Computed values

| Formula | Space group | Functional | Result | measured |
|---|---|---|---|---|
| CuBiH4 | Cmmm | PBE | density ρ 6.623 g cm⁻³; mean nearest-neighbor separation 1.777 Å; c-axis lattice parameter 3.033 Å; mean first-shell distance ⟨R⟩ for the H site 1.817 Å | - |
| YScO3 | R-3c | r2SCAN | density ρ 4.853 g cm⁻³; mean nearest-neighbor separation 2.101 Å; unit cell dimension a 5.635 Å; c-axis lattice parameter 13.58 Å; mean distance between the yttrium site and the 3 closest atoms 2.184 Å | YScO3 (perovskite, Pnma): density 4.931 g/cm³ (from unit-cell volume) |